[HSE] tetragonal InCd6CuO8 in P-42m, tetragonal, neutral O-site vacancy (V_O) (next to 3 Cd and 1 Cu), 32-atom cell, from the pure elements (remark: doubtful: it includes the strain energy of another functional's geometry): ΔEf = 1.81 eV
[HSE] cubic CuRh2Ge in Fm-3m, cubic, neutral interstitial N atom (N_i), 32-atom cell, from the pure elements (remark: doubtful: it includes the strain energy of another functional's geometry): ΔEf = 3.39 eV
[HSE] tetragonal GaAuZr4 in P4/mcc, tetragonal, neutral Ga self-interstitial (Ga_i), 24-atom cell, from the pure elements (remark: doubtful: it includes the strain energy of another functional's geometry): ΔEf = 1.18 eV
[PET-OMat-S (machine-learned potential)] Mg2CdTeO6 in R3, neutral Cd vacancy, 40-atom cell, from the pure elements: ΔEf = 4.92 eV